DFT results

otherwise H-terminated Si(001)-(2×1), reaction Sb(CH3)3(g) → Sb(CH3)2* + CH3* (dissociative adsorption) at neighbouring atoms of two dimers in one row (bare Si and bare Si), 2.36 nm² cell
functional: transition-state theory on RPBE//r²SCAN+rVV10
remark: r2SCAN+rVV10 missed its lab check on barriers
log10[k(400 °C)/s⁻¹], starting from the adsorbed state: 2.6
log10[k(600 °C)/s⁻¹], starting from the adsorbed state: 5.0
log10[k(800 °C)/s⁻¹], starting from the adsorbed state: 6.4
log10[k(1000 °C)/s⁻¹], starting from the adsorbed state: 7.4

NH₂/NH-terminated β-Si₃N₄(0001) (6.0 and 6.0 nm⁻², respectively), reaction Al-N-H* + BCl3 → Al-N-BCl2* + HCl (next cycle's ligand exchange; following N-H* + AlMe3 → N-AlMe2* + CH4 and then N-AlMe2* + NH3 → N-AlMe(NH2)* + CH4 and then N-AlMe(NH2)* + NH3 → N-Al(NH2)2* + CH4; the grafted Al is bonded to one N and two NH2 of the surface), 1.50 nm² cell
functional: transition-state theory on HSE06-D3(BJ)//r²SCAN+rVV10
remark: r2SCAN+rVV10 missed its lab check on barriers; the products lie above the transition state
base-10 log of the elementary-step rate constant, in s⁻¹, from the adsorbed initial state at 100 °C: 2.3
base-10 log of the elementary-step rate constant, in s⁻¹, from the adsorbed initial state at 200 °C: 4.5
base-10 log of the elementary-step rate constant, in s⁻¹, from the adsorbed initial state at 300 °C: 6.0
base-10 log of the elementary-step rate constant, in s⁻¹, from the adsorbed initial state at 400 °C: 7.0

amorphous SiO₂ with an OH coverage of 4.1 nm⁻², etch step (*O)3SiF + HF(g) → (*O)2SiF2 + *OH (HF breaking the Si-O back bond), at a site where one Si atom starts bonded to F at 1.58, O at 1.60, O at 1.61, O at 1.63 Å, 1.45 nm² cell
functional: transition-state theory on RPBE//r²SCAN+rVV10
remark: r2SCAN+rVV10 missed its lab check on barriers; one patch of a glass that a learned potential made; one site of one small amorphous model; the reference surface relaxed to a lower form; the surface is metastable, as it has a lower form
log10 of the kinetic constant in s⁻¹ for the adsorbed molecule passing over the barrier at 25 °C: -8.5

H-covered Ge(110) with one adatom bound to each topmost Ge, etch step (*Ge)Ge(OH)3 + H2O(g) + NH3(g) → *GeH + Ge(OH)4(g) + NH3(g) (H2O breaking the last Ge-Ge back bond, with NH3 as the proton's relay; once the site has reacted with 2 H2O), 1.36 nm² cell
functional: transition-state theory on HSE06-D3(BJ)//r²SCAN+rVV10
remark: r2SCAN+rVV10 missed its lab check on barriers
log base 10 of the per-second reaction rate constant of the adsorbed species at 25 °C: -3.8
log base 10 of the per-second reaction rate constant of the adsorbed species at 250 °C: 3.1
log base 10 of the per-second reaction rate constant of the adsorbed species at 600 °C: 6.8

F-covered amorphous Al₂O₃ (7.2 F atoms/nm²), ligand transfer F* + NbCl5 → Cl* + NbFCl4, which hands Cl to a top Al atom (originally bonded to 2 O and 2 F), 1.11 nm² cell
functional: transition-state theory on ωB97M-V//r²SCAN+rVV10
remark: r2SCAN+rVV10 missed its lab check on barriers; a higher saddle may lie on the way; one patch of a glass that a learned potential made; the products lie above the transition state; the surface is metastable, as it has a lower form
log10 of the kinetic constant in s⁻¹ for the adsorbed molecule passing over the barrier at 150 °C: 4.9
log10 of the kinetic constant in s⁻¹ for the adsorbed molecule passing over the barrier at 250 °C: 6.4
log10 of the kinetic constant in s⁻¹ for the adsorbed molecule passing over the barrier at 350 °C: 7.4